formula  space group  system  method  remark  ²⁷Al isotropic hyperfine coupling constant [MHz]  axial part b of the aluminum-27 hyperfine interaction (A∥ = A_iso + 2b) [MHz]
α-Al2O3  R-3c  interstitial Ag, charge +2, spin 1/2, about Ci symmetry, nucleus: Al with 6 O at 1.80 to 2.10 Å, 2.87 Å from the atom with the most spin, mean of 2 alike  r2SCAN on HSE06 geometries  the isotropic part lacks core polarization  -4.08  0.43
wurtzite AlN  #186  native N interstitial complexed with Si on the Al site, charge +1, spin 1/2, about Cs symmetry, nucleus: Al with 4 N at 1.87 to 1.89 Å, 4.21 Å from the atom with the most spin, mean of 2 alike  DD-PBE0 on HSE06 geometries  the isotropic part lacks core polarization  3.78  0.51